Calculated properties

crystal, space group, system, method, remark, result, experimental value
Ge2N2O, -, "film with its surfaces parallel to the (110) planes, roughly 9 Å in thickness, outermost N sites occupied by P", GGA-PBE, -, "calculated direct gap Eg,dir 0.558 eV", -
MoSnS4, Pmmn, "As_S (next to 2 Mo and 1 Sn), site fraction 1/16", PBE+D3(BJ), -, "lattice parameter a 3.385 Å; length of lattice vector b 11.33 Å; c 6.371 Å; doped-site bond distance d_avg, averaged over the 3 nearest neighbours 2.574 Å; relative variation of the volume per atom 2.033 %", -
TiHfO4, P-42_1m, "(001)-oriented surface, 18.5 Å thin film", GGA-PBE, -, ionization potential (IP) 4.94 eV, -
wurtzite ZnS, P6_3mc, "(10-10)-oriented surface, 13.3 Å thin film", PBE0@PBE, -, calculated band-gap energy 4.05 eV, "bulk ZnS (2H, P63mc): band gap = 3.91 eV (2 K, gap at Gamma)"
tungstenite (WS2), P6_3/mmc, "two-dimensional structure, 5-layer slab", DFT-LDA, -, energy of cleavage 0.20 J/m2, -
CdZnMg4O6, Pm, "neutral V_Mg (site 2 of 4), calculated in a cell of 24 atoms", PBE+D3(BJ), -, total spin moment ms of the cell 2 μB; largest atomic spin magnetic moment 0.310 μB, -
AuInSn, R-3m, -, GGA-PBEsol, -, lattice parameter a 4.669 Å; c 22.88 Å; crystallographic density Dx 9.930 g/cc; ⟨dNN⟩ 2.832 Å; min. internuclear distance 2.822 Å, -
khatyrkite (CuAl2), -, "Pt_Cu, site fraction 1/8", GGA-PBEsol, -, substitution energy E_sub -1.72 eV, -
geversite (PtSb2), -, "(001)-oriented surface, 9.8 Å thin film", GGA-PBE, -, surface formation energy 0.69 J/m2, -
Cs2AgBiI5Br, I4mm, -, GGA-PBE, doubtful: it includes the strain energy of another functional's geometry, ΔE_mix vs. Fm-3m Cs2AgBiBr6 and Fm-3m Cs2AgBiI6 3.938 meV/atom, -
Si2CGe, Pmc2_1, "(110)-oriented surface, 12.0 Å thin film", GGA-PBE, -, surface formation energy 0.56 J/m2, -
Ga3P2As, I-4m2, "(100) surface, 3.9 Å film", GGA-PBEsol, -, electron affinity χ 3.64 eV, -